DFT results

Y at the Mo(110)/TiN(001) coincidence interface, lowest-energy site, one solute atom per 0.84 nm², 12:10 surface unit cell match, twist angle 26.2°, TiN strain -1.9% and -4.1%
functional: r²SCAN
remark: an idealized interface, with no sites tried inside the TiN
shortest Y-N distance from the solute: 2.32 Å
shortest Y-Mo distance from the solute: 2.67 Å
shortest Y-Ti distance from the solute: 2.96 Å
Bader charge of the Y solute: 1.40 e
Hirshfeld magnetic moment of the Y solute: 0.00 μB
Voronoi volume of the Y solute: 19.0 Å³